When an isolated sheet of Ge1 S2 Se1 Sn1 Te1 is calculated with PBEsol (remark: doubtful: it includes the strain energy of another functional's geometry), the E_mix (reference: SnGeS2Se2 and SnGeS2Te2 sheets of the same type) is 7.681 meV/atom.